Calculated properties

Sn4Pb3GeSe8, 2D slab; HSEsol (remark: doubtful: it includes the strain energy of another functional's geometry); E_mix (reference: SnGeSe2 and SnPbSe2 sheets of the same type): -0.284 meV per atom